Computed values

Formula, Symmetry, System, Theory, Remark, Result
Sc3Rh2Al, #123, "neutral Rh_{Sc} (next to 4 Al, 4 Rh and 6 Sc), 24 atoms per supercell", HISS, -, density of states within about 0.4 eV of the Fermi energy 0.331 states/eV per atom
BaIr4Ge6, #121, "(001) slab, film 4.5 angstroms in thickness", DFT-PBEsol, -, surface formation energy 1.35 J m-2
CoSb2O3Br2, -, "S_{O} (site 2 of 2) in a sheet, 1/12 substitution", DFT-PBEsol, not the ground state; doubtful, ionization potential 5.11 eV
SrAuCuSi2, I-4m2, "(100) surface, 8.5 Å film", DFT-PBEsol, -, work function Φ 3.91 eV
CoNi2Au3Sn6, C2/m, "(100) surface, 12.7 Å film", HSE03, -, calculated E_gap 0.00 eV
paraelectric barium aluminate, -, "Zr_{Al}, 1/12 substitution", DFT-r2SCAN, doubtful: two programs disagree under PBEsol, ΔE_sub 1.77 eV
Sr3SiO5, P4/ncc, -, DD-RSH-CAM, -, calculated widest gap in the density of states around EF 7.377 eV; calculated electronic gap between occupied and empty levels 7.377 eV
Co3AgCu3, I4mm, "Mn substituting for Cu (next to 4 Co and 8 Cu), 1 in 15", DFT-r2SCAN, -, density of states within about 0.4 eV of the Fermi energy 0.533 states/eV per atom; spin polarization ratio near the Fermi energy -51.39 %; cell spin magnetic moment 31.47 μ_B; maximum spin magnetic moment on a single atom 3.773 μ_B
BeCdSe2, #33, "Bi_{Se} (site 1 of 2), 1/16 substitution", DFT-HSE06, -, calculated widest gap in the density of states around EF 1.092 eV; calculated electronic gap between occupied and empty levels 0.754 eV; cell spin magnetic moment 1 μ_B; maximum spin magnetic moment on a single atom 0.197 μ_B
YLuO3, #161, "(11-20) slab, film 11.4 angstroms in thickness", DFT-HSE06, -, calculated Eg (direct) 4.641 eV
Mg3AuAg2, #123, -, PET-OMAD-S (machine-learned potential), without LO-TO splitting, highest phonon wavenumber at q = 0 (without LO–TO splitting) 263 1/cm
Hf6CoPd2, #38, -, PET-OMat-S (machine-learned potential), -, ΔHf -0.37 eV/atom